Q: What does r²SCAN give for Sr₂YPt₄Ge₃ (P4̄m2)?
A: The real part ε_1 of the complex permittivity for 633 nm light is -1.8 and the imaginary permittivity ε″ at 633 nm is 9.9.

Q: What does r²SCAN give for Sc₆SiP₂Se₃ (C2/m)?
A: The real part ε_1 of the complex permittivity for 633 nm light is 5.7 and the imaginary permittivity ε″ at 633 nm is 10.

Q: What does r2SCAN+rVV10 give for CuTe2 (P-3m1)?
A: The real part ε_1 of the complex permittivity for 633 nm light is -25 and the imaginary permittivity ε″ at 633 nm is 11.

Q: What does r2SCAN+rVV10 give for SrPdBi (P6₃/mmc)?
A: The real part ε_1 of the complex permittivity for 633 nm light is 3.9 and the imaginary permittivity ε″ at 633 nm is 12.

Task: estimate the r²SCAN result for Mg6Rh5 (Immm).
Answer: real part ε_1 of the complex permittivity for 633 nm light -7.1 and imaginary permittivity ε″ at 633 nm 16

Task: estimate the r²SCAN result for Hf₂TiPt₉ (P4/mmm).
Answer: real part ε_1 of the complex permittivity for 633 nm light 22 and imaginary permittivity ε″ at 633 nm 39

Task: estimate the r²SCAN result for TaNb₆Sb (Amm2).
Answer: real part ε_1 of the complex permittivity for 633 nm light -4.6 and imaginary permittivity ε″ at 633 nm 24

Q: What does r²SCAN give for CoNi₄Al₅ (P4/mmm)?
A: The real part ε_1 of the complex permittivity for 633 nm light is -0.56 and the imaginary permittivity ε″ at 633 nm is 7.5.

Q: What does r²SCAN give for D023 MnPd₃ (I4/mmm)?
A: The real part ε_1 of the complex permittivity for 633 nm light is -5.2 and the imaginary permittivity ε″ at 633 nm is 19.

Task: estimate the r²SCAN result for K₂MgNpO₆ (Fm3̄m).
Answer: real part ε_1 of the complex permittivity for 633 nm light 5.1 and imaginary permittivity ε″ at 633 nm 2.2

Task: estimate the r²SCAN result for BaPd₂In₂ (P4/nmm).
Answer: real part ε_1 of the complex permittivity for 633 nm light -11 and imaginary permittivity ε″ at 633 nm 12

Q: What does r²SCAN give for Sc₄SiC₂S (P6̄m2)?
A: The real part ε_1 of the complex permittivity for 633 nm light is 5.6 and the imaginary permittivity ε″ at 633 nm is 14.

Q: What does r²SCAN give for ThCr₂Ge₂ (I4/mmm)?
A: The real part ε_1 of the complex permittivity for 633 nm light is 14 and the imaginary permittivity ε″ at 633 nm is 23.

Task: estimate the r²SCAN result for Pd5CdAl4 (P4/mmm).
Answer: real part ε_1 of the complex permittivity for 633 nm light -8.7 and imaginary permittivity ε″ at 633 nm 3.5

Q: What does r²SCAN give for PtBe₁₂ (I4/mmm)?
A: The real part ε_1 of the complex permittivity for 633 nm light is 4.9 and the imaginary permittivity ε″ at 633 nm is 16.

Q: What does r²SCAN give for ScCu₈Au₃ (P3m1)?
A: The real part ε_1 of the complex permittivity for 633 nm light is -7.3 and the imaginary permittivity ε″ at 633 nm is 16.